Calculated properties

PBE0-D3(BJ)//ωB97X-D3(BJ) run on gas-phase dissociative electron attachment e⁻ + YCl2(OSiMe3) → YCl2⁻ + OSiMe3 (remark: not checked against measurements) finished: thermodynamic threshold energy at 0 K = 4.27 eV
CCSD(T)//ωB97X-D3(BJ) run on gas-phase ion-pair formation e⁻ + MgH(NMe2) → MgH⁻ + NMe2⁺ (rearranged) + e⁻ (remark: not checked against measurements) finished: thermodynamic threshold energy at 0 K = 7.89 eV
ωB97M-V//ωB97X-D3(BJ) run on gas-phase dissociative electron attachment e⁻ + CoCp(chd) → Co(chd) + Cp⁻, chd: 1,3-cyclohexadiene (remark: not checked against measurements; the double hybrid and the other functionals disagree; a ground state's spin is unsure) finished: thermodynamic threshold energy at 0 K = 2.41 eV
B2GP-PLYP-D3(BJ)//ωB97X-D3(BJ) run on gas-phase dissociative electron attachment e⁻ + P(NEt2)2(OH) → P(NEt2)2 + OH⁻ (remark: not checked against measurements) finished: thermodynamic threshold energy at 0 K = 2.32 eV
PBE0-D3(BJ)//ωB97X-D3(BJ) run on the gas-phase dissociative electron attachment e⁻ + ScCl2(NHtBu) → ScCl(NHtBu) + Cl⁻ (remark: not checked against measurements) finished: thermodynamic threshold energy at 0 K = 1.77 eV
CCSD(T)//ωB97X-D3(BJ) run on gas-phase dissociative electron attachment e⁻ + LaH(iPr)2 → LaH(iPr)⁻ (rearranged) + iPr (remark: not checked against measurements; spin-contaminated) finished: thermodynamic threshold energy at 0 K = 1.80 eV
r2SCAN-D4//ωB97X-D3(BJ) run on the gas-phase dissociative electron attachment e⁻ + PdF(acac) → PdF + acac⁻, acac: acetylacetonato (remark: not checked against measurements) finished: thermodynamic threshold energy at 0 K = 0.50 eV
CCSD(T)//ωB97X-D3(BJ) run on the gas-phase dissociative electron attachment e⁻ + Y(iPr)Cl2 → YCl2 + iPr⁻ (remark: not checked against measurements) finished: thermodynamic threshold energy at 0 K = 2.89 eV
r2SCAN-D4//ωB97X-D3(BJ) run on gas-phase ion-pair formation e⁻ + W(CO)5(py) → W(CO)4(py)⁻ + CO⁺ + e⁻, py: pyridine (remark: not checked against measurements) finished: thermodynamic threshold energy at 0 K = 13.97 eV
PBE0-D3(BJ)//ωB97X-D3(BJ) run on the gas-phase dissociative electron attachment e⁻ + CoCl2(thf) → CoCl2⁻ + THF, thf: tetrahydrofuran (remark: not checked against measurements) finished: thermodynamic threshold energy at 0 K = -1.44 eV
B2GP-PLYP-D3(BJ)//ωB97X-D3(BJ) run on gas-phase dissociative ionization e⁻ + MnCp(CO)2(PF3) → Mn(CO)2(PF3)⁺ + Cp + 2 e⁻ (remark: not checked against measurements; the double hybrid and the other functionals disagree) finished: thermodynamic threshold energy at 0 K = 13.03 eV
B2GP-PLYP-D3(BJ)//ωB97X-D3(BJ) run on gas-phase ion-pair formation e⁻ + TiCl3(Me-amd) → TiCl3⁻ + Me-amd⁺ (rearranged) + e⁻, Me-amd: N,N'-dimethylacetamidinato (remark: not checked against measurements) finished: thermodynamic threshold energy at 0 K = 10.02 eV
r2SCAN-D4//ωB97X-D3(BJ) run on the gas-phase dissociative electron attachment e⁻ + NbCl5(OMe2) → NbCl5⁻ + Me2O (remark: not checked against measurements) finished: thermodynamic threshold energy at 0 K = -2.24 eV
CCSD(T)//ωB97X-D3(BJ) run on gas-phase dissociative ionization e⁻ + SiMe3(CF3) → SiMe3⁺ + CF3 + 2 e⁻ (remark: not checked against measurements) finished: thermodynamic threshold energy at 0 K = 10.31 eV
ωB97M-V//ωB97X-D3(BJ) run on gas-phase dissociative electron attachment e⁻ + Mg(OH)(Me-amd) → Mg(Me-amd) + OH⁻, Me-amd: N,N'-dimethylacetamidinato (remark: not checked against measurements) finished: thermodynamic threshold energy at 0 K = 3.26 eV
r2SCAN-D4//ωB97X-D3(BJ) run on gas-phase dissociative ionization e⁻ + CoH(iPr-amd) → Co(iPr-amd) + H⁺ + 2 e⁻, iPr-amd: N,N'-diisopropylacetamidinato (remark: not checked against measurements) finished: thermodynamic threshold energy at 0 K = 16.64 eV
B2GP-PLYP-D3(BJ)//ωB97X-D3(BJ) run on gas-phase dissociative electron attachment e⁻ + La(OH)(OiPr)2 → La(OiPr)2⁻ + OH (remark: not checked against measurements) finished: thermodynamic threshold energy at 0 K = 4.42 eV
ωB97M-V//ωB97X-D3(BJ) run on the gas-phase dissociative electron attachment e⁻ + LaCl2(NHtBu) → LaCl(NHtBu) + Cl⁻ (remark: not checked against measurements) finished: thermodynamic threshold energy at 0 K = 1.85 eV
ωB97M-V//ωB97X-D3(BJ) run on gas-phase dissociative ionization e⁻ + Cu(nacnac)(SMe2) → Cu(SMe2)⁺ + nacnac + 2 e⁻, nacnac: N,N'-dimethyl-2,4-pentanediiminato (remark: not checked against measurements) finished: thermodynamic threshold energy at 0 K = 9.49 eV
PBE0-D3(BJ)//ωB97X-D3(BJ) run on gas-phase dissociative ionization e⁻ + P(NH2)(OtBu)2 → P(NH2)(OtBu) + OtBu⁺ (rearranged) + 2 e⁻ (remark: not checked against measurements) finished: thermodynamic threshold energy at 0 K = 9.57 eV
r2SCAN-D4//ωB97X-D3(BJ) run on gas-phase dissociative ionization e⁻ + Co(CO)(NO)(NMe3) → Co(NO)(NMe3) + CO⁺ + 2 e⁻ (remark: not checked against measurements) finished: thermodynamic threshold energy at 0 K = 15.84 eV
r2SCAN-D4//ωB97X-D3(BJ) run on gas-phase dissociative ionization e⁻ + AsMe2(NiPr2) → AsMe(NiPr2) + CH3⁺ + 2 e⁻ (remark: not checked against measurements) finished: thermodynamic threshold energy at 0 K = 12.50 eV
B2GP-PLYP-D3(BJ)//ωB97X-D3(BJ) run on gas-phase dissociative electron attachment e⁻ + NbCl5(NCMe) → NbCl5⁻ + MeCN, NCMe: acetonitrile (remark: not checked against measurements) finished: thermodynamic threshold energy at 0 K = -2.25 eV
CCSD(T)//ωB97X-D3(BJ) run on electron-impact fragmentation of Co(CO)2(NO)(PH3) gas into the anion Co(CO)2(NO)⁻ and the cation PH3⁺ (remark: not checked against measurements; some of this molecule's thresholds have a large triples correction) finished: thermodynamic threshold energy at 0 K = 9.53 eV